clean W(110) surface, one impact of a neutral 50 eV Ar atom, incident at 30° from the normal, on a line that passes 0.55 Å from W at the top and 0.63 Å from W 2.1 Å below the top, slab at 0 K
functional: r2SCAN molecular dynamics
remark: one trajectory, not a mean
exit energy of the reflected Ar: 29.90 eV
kinetic energy of reflected argon normalised to its impact energy (E/E_0): 59.8 %
polar exit angle θ_f of scattered Ar, measured from the normal: 48 °
deflection angle of the reflected Ar from its incoming direction: 112 °

wurtzite AlN, vacancy on the nitrogen sublattice next to aluminum-site beryllium, charge 0
functional: DFT (r2SCAN)
remark: the vacancy's electrons may be shared out unevenly
q_Bader(N) averaged over 3 atoms 2.2 Å from the defect center: -2.42 e
average Bader charge of 2 Al atoms 2.5 Å from the defect center (lower-valued of 2 types at that distance): 1.83 e
Bader charge of one Al atom 2.5 Å from the defect center (higher value of the 2 types at that distance): 1.97 e
Bader partial charge q on one aluminum atom lying 2.9 Å from the defect center: 2.40 e
Bader partial charge q on one nitrogen atom lying 2.9 Å from the defect center: -2.40 e
Bader partial charge q on one aluminum atom lying 3.1 Å from the defect center: 2.40 e